{"formula": "Cs3RhI6", "sg": "No. 12", "xc": "r2SCAN+rVV10", "formation energy [eV/atom]": -1.15}